DFT results

According to rev-vdW-DF2 with HSE06 band edges, an Al dopant on a Sr site (Al_Sr) in ferroelectric SBT (each chemical potential set to the energy per atom of the pure element) (remark: not checked against measurements) has a formation energy with Fermi level in mid gap of 1.99 eV and a most stable charge with Fermi level in mid gap of 1 e.
According to r2SCAN with HSE06 band edges, Sc on Zn's site in MgZn7Se8 (space group F-43m) (an ordered alloy, on the 4b site with 4 Se neighbours at a mean 2.47 Å, with the pure elements as reservoirs) (remark: not checked against measurements) has a formation energy with Fermi level in mid gap of -1.84 eV and a most stable charge with Fermi level in mid gap of 1 e.
At the r2SCAN with HSE06 band edges level, a Se dopant on a S site (Se_S) in zinc-blende ZnS (each chemical potential set to the energy per atom of the pure element) (remark: not checked against measurements) shows a formation energy with Fermi level in mid gap of 0.34 eV and a most stable charge with Fermi level in mid gap of 0.00 e.
At the rev-vdW-DF2 with HSE06 band edges level, a Rh dopant on a Mg site (Rh_Mg) in Mg3CdTe4 (space group P-43m) (ordered compound, μi set to the pure elements) (remark: not checked against measurements) shows a formation energy with Fermi level in mid gap of 3.39 eV and a most stable charge with Fermi level in mid gap of 0.00 e.
At the hybrid DFT (HSE06) level, a Bi dopant on a Mg site (Bi_Mg) in normal spinel magnesium aluminum oxide (each chemical potential set to the energy per atom of the pure element) (remark: not checked against measurements) shows a formation energy with Fermi level in mid gap of 6.75 eV, a most stable charge with Fermi level in mid gap of 1 e, a formation energy with Fermi level at valence band top (charge +3) of 0.74 eV, a formation energy with Fermi level at valence band top (charge +2) of 1.52 eV, a formation energy with Fermi level at valence band top (charge +1) of 3.16 eV and a formation energy with Fermi level at valence band top (charge 0) of 8.93 eV.
At the rev-vdW-DF2 with HSE06 band edges level, a Rh dopant on an In site (Rh_In) in In3AlAs4 (space group P-43m) (ordered compound, μi set to the pure elements) (remark: not checked against measurements) shows a formation energy with Fermi level in mid gap of 1.51 eV and a most stable charge with Fermi level in mid gap of 1 e.
According to r2SCAN with HSE06 band edges, a Ta interstitial (Ta_i) in Zn4SeS3 (space group P-43m) (ordered compound, μi set to the pure elements) (remark: a lower state may be missing; not checked against measurements) has a formation energy with Fermi level in mid gap of 3.83 eV and a most stable charge with Fermi level in mid gap of 2 e.
According to r2SCAN with HSE06 band edges, a Pt interstitial (Pt_i) in MgZn3Se4 (space group P-43m) (ordered compound, μi set to the pure elements) (remark: a lower state may be missing; not checked against measurements) has a formation energy with Fermi level in mid gap of 1.97 eV and a most stable charge with Fermi level in mid gap of 0.00 e.